Within DFT-PBE, Ni$_{3}$In$_{2}$Sb$_{2}$ [C2/m] is found to have a lowest zone-centre optic mode frequency (negative when imaginary) of 85.24 cm-1.
Within DFT-PBEsol, FeCoPt$_{2}$ [Pmmm] is found to have a lowest zone-centre optic mode frequency (negative when imaginary) of 85.55 cm-1.
Within DFT-PBE, Mg$_{2}$HgZn$_{2}$Te$_{5}$ [R3m] is found to have a lowest zone-centre optic mode frequency (negative when imaginary) of 19.51 cm-1.
Within DFT-PBEsol, NaCoOTe [R3m] is found to have a lowest zone-centre optic mode frequency (negative when imaginary) of 97.14 cm-1.